Within r²SCAN, Ni7Sn3 (C2/m) is found to have a width of hyperbolic range of 0.00 eV and a mean interband ε2 from 800 to 2500 nm of 45.

Within r²SCAN, Zr₅Sc₄ (I4/mmm, No. 139) is found to have a width of hyperbolic range of 0.00 eV and a mean interband ε2 from 800 to 2500 nm of 43.

Within r²SCAN, BaPd4SnP2 (P4/mmm) is found to have a width of hyperbolic range of 0.00 eV and a mean interband ε2 from 800 to 2500 nm of 24.

Within r²SCAN, Zn₉AgPd₂ (P4/mmm, No. 123) is found to have a width of hyperbolic range of 0.00 eV and a mean interband ε2 from 800 to 2500 nm of 17.

Within r²SCAN, Pt3AgB (P-6m2) is found to have a width of hyperbolic range of 0.00 eV and a mean interband ε2 from 800 to 2500 nm of 24.

Within r²SCAN, InIr₅Mg₆ (Cmmm, No. 65) is found to have a width of hyperbolic range of 0.00 eV and a mean interband ε2 from 800 to 2500 nm of 47.

Cu2ZnAsS4 (I-42m) was studied in r²SCAN, where its width of hyperbolic range equals 0.12 eV and its mean interband ε2 from 800 to 2500 nm equals 4.4.

Within r²SCAN, SrPtCuAs2 (P4/nmm) is found to have a width of hyperbolic range of 0.00 eV and a mean interband ε2 from 800 to 2500 nm of 28.

Within r²SCAN, SnPd₇Te₂ (I4/mmm, No. 139) is found to have a width of hyperbolic range of 0.00 eV and a mean interband ε2 from 800 to 2500 nm of 42.

Al₃Zn₂Ag₆ (R3̄m, No. 166) was studied in r²SCAN, where its width of hyperbolic range equals 0.00 eV and its mean interband ε2 from 800 to 2500 nm equals 64.

Au₂PtLa₈ (C2/m, No. 12) was studied in r²SCAN, where its width of hyperbolic range equals 0.00 eV and its mean interband ε2 from 800 to 2500 nm equals 53.

AuPdScY (Amm2, No. 38) was studied in r²SCAN, where its width of hyperbolic range equals 0.00 eV and its mean interband ε2 from 800 to 2500 nm equals 39.

Within r²SCAN, Ni₃CaBaGe₂ (Pmma, No. 51) is found to have a width of hyperbolic range of 0.00 eV and a mean interband ε2 from 800 to 2500 nm of 31.

PdRh3Te8 (C2/m) was studied in r2SCAN+rVV10, where its width of hyperbolic range equals 0.00 eV and its mean interband ε2 from 800 to 2500 nm equals 28.

Within r²SCAN, AuRhLa₃O (P2₁/m, No. 11) is found to have a width of hyperbolic range of 0.00 eV and a mean interband ε2 from 800 to 2500 nm of 29.

Within r²SCAN, Bi₄Ni₃ (C2/m, No. 12) is found to have a width of hyperbolic range of 0.00 eV and a mean interband ε2 from 800 to 2500 nm of 52.

Within r²SCAN, In₅Ir₆B₂ (P6̄2m, No. 189) is found to have a width of hyperbolic range of 0.00 eV and a mean interband ε2 from 800 to 2500 nm of 36.

In₃Ag₅ (Cmmm, No. 65) was studied in r²SCAN, where its width of hyperbolic range equals 0.00 eV and its mean interband ε2 from 800 to 2500 nm equals 48.

Within r²SCAN, Mo₆V₂Nb (P1̄, No. 2) is found to have a width of hyperbolic range of 0.00 eV and a mean interband ε2 from 800 to 2500 nm of 42.

Ga₈AgY₂ (P4/mmm, No. 123) was studied in r²SCAN, where its width of hyperbolic range equals 0.00 eV and its mean interband ε2 from 800 to 2500 nm equals 53.

Pt₂La₂Sr (P4/mbm, No. 127) was studied in r²SCAN, where its width of hyperbolic range equals 0.00 eV and its mean interband ε2 from 800 to 2500 nm equals 37.

Zr6Al2P (P-62m) was studied in r²SCAN, where its width of hyperbolic range equals 0.00 eV and its mean interband ε2 from 800 to 2500 nm equals 34.

Within r²SCAN, Ba3CaSb2O6 (P-3m1) is found to have a width of hyperbolic range of 0.34 eV and a mean interband ε2 from 800 to 2500 nm of 3.9.

Sn₃Pd₂Mg₄ (C2/m, No. 12) was studied in r²SCAN, where its width of hyperbolic range equals 0.00 eV and its mean interband ε2 from 800 to 2500 nm equals 41.

La2AuGa2 (C2/m) was studied in r²SCAN, where its width of hyperbolic range equals 0.00 eV and its mean interband ε2 from 800 to 2500 nm equals 34.

Within r²SCAN, AgZn4Ga4 (I4/mmm) is found to have a width of hyperbolic range of 0.00 eV and a mean interband ε2 from 800 to 2500 nm of 60.

Within r²SCAN, RhAu8 (I4/mmm) is found to have a width of hyperbolic range of 0.00 eV and a mean interband ε2 from 800 to 2500 nm of 35.

ordered Hf₀.₂₅Zr₀.₇₅ (P6₃/mmc, No. 194) was studied in r²SCAN, where its width of hyperbolic range equals 0.00 eV and its mean interband ε2 from 800 to 2500 nm equals 41.

Within r²SCAN, Zn₂Rh₂CaB (P4/mmm, No. 123) is found to have a width of hyperbolic range of 0.00 eV and a mean interband ε2 from 800 to 2500 nm of 20.

SrCaMg (P4/nmm) was studied in r²SCAN, where its width of hyperbolic range equals 0.00 eV and its mean interband ε2 from 800 to 2500 nm equals 27.

SrAu4Si2 (Cmmm) was studied in r²SCAN, where its width of hyperbolic range equals 0.00 eV and its mean interband ε2 from 800 to 2500 nm equals 19.

LaYPt2Ga2 (P-3m1) was studied in r²SCAN, where its width of hyperbolic range equals 0.00 eV and its mean interband ε2 from 800 to 2500 nm equals 34.